First-principles data

According to optB88-vdW//rev-vdW-DF2, the reaction H2O2* → OOH* + H* on Mo(110) precovered with 1.1 PhMe per nm² (1.75 nm² cell) (remark: the same calculation in rev-vdW-DF2 missed its lab check on clean surfaces' barriers; only an estimate, as no saddle converged; a reactant or product has no intact minimum; the clean surface's cell may differ in width; the clean surface's value is doubtful) has a transition-state destabilisation relative to the clean surface, both energies referenced to the gas (positive = less stable) of 0.00 eV.

At the r2SCAN+rVV10//rev-vdW-DF2 level, the reaction Rh(EtCp)(chd)* → Rh(cyclo[C(CHCH3)CHCHCHCH])(chd)* + H* on Rh(211) precovered with 7.9 O per nm² (1.78 nm² cell, chd: 1,3-cyclohexadiene) (remark: the same calculation in rev-vdW-DF2 missed its lab check on clean surfaces' barriers; the layer rearranges into a higher form than its reference, and a lower one may exist; the slab's lower magnetic state isn't used; it binds differently on the clean surface) shows a transition-state destabilisation relative to the clean surface, both energies referenced to the gas (positive = less stable) of 2.42 eV.

At the optB88-vdW//rev-vdW-DF2 level, the reaction Ru(C2H5)Cp(CO)2* → Ru(C2H5)Cp(CO)* + CO* on Ru(10-15) precovered with 4.1 C2H5 per nm² (1.69 nm² cell) (remark: the same calculation in rev-vdW-DF2 missed its lab check on clean surfaces' barriers; it binds differently on the clean surface) shows a transition-state destabilisation relative to the clean surface, both energies referenced to the gas (positive = less stable) of 1.40 eV.